{"compound": "Sn4PbGe5", "space_group": "R3m, No. 160", "method": "r²SCAN", "mass density [g/cm3]": 5.882, "average nearest-neighbour interatomic distance [Å]": 2.617, "lattice parameter along the a axis [Å]": 4.362, "c [Å]": 53.72, "Pb-site bond length averaged over the 4 nearest neighbours [Å]": 2.755}